ordered BeHg0.5Zn0.5S2 (Cm, #8) | GLLB-SC | effective mass of electrons: 0.25 m_0
ordered Sn0.4Ge0.6S0.2Se0.8 (R3m, #160) | r2SCAN | effective mass of electrons: 0.29 m_0
FNa3Te (Pm-3m, #221), biaxially strained by +0.5% in the (001) plane | revTPSS | effective mass of electrons: 0.24 m_0
Be2S7Zn5 (R3m, #160), biaxially strained by +1% in the (0001) plane | PBEsol | effective mass of electrons: 0.23 m_0